Simulation summary

When Sc2GaF9 [P-3m1] is calculated with r2SCAN meta-GGA, the effective mass of holes in the a–b plane is 3.9 m0 and the effective hole mass along the crystallographic c axis is 3.9 m0. We ran r2SCAN meta-GGA on Cr<sub>2</sub>Ni<sub>5</sub>Rh<sub>2</sub> [No. 2] and found that its saturation magnetization is 0.33 T and its Fermi-level spin polarization is -16 %. When V2O3(SO4)2 [P21/c] is calculated with r2SCAN meta-GGA, the G is 24.4 GPa, the Young's modulus E is 62.1 GPa, the Poisson ratio is 0.27, the volumetric mass density is 2.77 g/cm^3, the bulk modulus (K) is 43.2 GPa and the universal anisotropic index is 1.5. When brannerite-type CuV<sub>2</sub>O<sub>6</sub> [No. 12] is calculated with r2SCAN meta-GGA, the average QTAIM charge of Cu is 1.35 e, the average QTAIM charge of V is 2.31 e and the average QTAIM charge of O is -0.99 e.